First-principles data

r²SCAN+rVV10 run on V_S–F complex near the a-HfO2/1L-WS2 interface, within 1L WS2, 1.5 Å away from interface no. 1 (remark: one site in one model; a metastable level in HSE06; includes a wider rearrangement of the stack; its depth differs with its charge; the same calculation in HSE06 missed its lab check) finished: E(-1/-2) − Ev, 1L-WS2 = 1.53 eV